Calculated properties

[r²SCAN+U+V (U and V by linear response)] perovskite potassium trifluoronickelate in Pm3̄m, element: Ni: DFT+U+V bandgap E_g (r2SCAN functional) = 7.14 eV; vs measured: band gap 6.2 eV (cubic perovskite, approximate value)
[r²SCAN+U+V (U and V by linear response)] trigonal Li₂Mg₂V₃F₁₂ in P3̄1m, element: V: DFT+U+V bandgap E_g (r2SCAN functional) = 4.52 eV
[r²SCAN+U+V (U and V by linear response)] hexagonal manganese monosulfide in P6₃/mmc, element: Mn: DFT+U+V bandgap E_g (r2SCAN functional) = 2.91 eV
[r²SCAN+U+V (U and V by linear response)] tetragonal LiNi₂F₅ in I4₁/amd, element: Ni: DFT+U+V bandgap E_g (r2SCAN functional) = 5.92 eV
[r²SCAN+U+V (U and V by linear response)] tetragonal chromium difluoride in I4/mcm, element: Cr: DFT+U+V bandgap E_g (r2SCAN functional) = 5.21 eV
[r²SCAN+U+V (U and V by linear response)] orthorhombic KVMoF₆ in Pmmm, element: Mo: DFT+U+V bandgap E_g (r2SCAN functional) = 4.77 eV
[r²SCAN+U+V (U and V by linear response)] rhombohedral ferric sulphate in R3̄, element: Fe: DFT+U+V bandgap E_g (r2SCAN functional) = 4.01 eV
[r²SCAN+U+V (U and V by linear response)] trigonal Mn₃W₂Cl₁₂ in P31m, element: W: DFT+U+V bandgap E_g (r2SCAN functional) = 3.24 eV
[r²SCAN+U+V (U and V by linear response)] tetragonal Fe₄B₆O₁₃ in I4̄2m, element: Fe: DFT+U+V bandgap E_g (r2SCAN functional) = 4.24 eV
[r²SCAN+U+V (U and V by linear response)] orthorhombic CoIBr in I2₁2₁2₁, element: Co: DFT+U+V bandgap E_g (r2SCAN functional) = 3.27 eV